Simulation summary

r²SCAN+rVV10//rev-vdW-DF2 run on surface reaction Al(N(CH3)2)2Cl(ads) → Al(N(CH3)2)2(ads) + Cl(ads) on NiAl(100) with Al termination (remark: the same calculation in rev-vdW-DF2 missed its lab check) finished: barrier height from the adsorbed reactant to the transition state = 0.86 eV, E_a,app (from the gas-phase reactant) = -2.96 eV
r²SCAN+rVV10 run on sulfur vacancy with added NH near the interface of amorphous SiO2 on monolayer MoS2, 1L-MoS2 side of interface 1, defect-interface separation 1.5 Å (remark: one site in one model; this method missed its lab check) finished: equilibrium N-H bond length, charge state 0 = 1.018 Å, harmonic N-H stretch wavenumber, charge state 0 = 3470 cm-1, anharmonic ν̃(N–H) stretch, charge state 0 = 3316 cm-1, harmonic ω(N-D) at charge state 0 = 2535 cm-1, ν_anh(N-D), charge 0 = 2453 cm-1